{"compound": "Co3Fe", "space_group": "I4/mmm", "method": "SevenNet-l3i5 (machine-learned potential)", "V/N [Å³ per atom]": 10.8}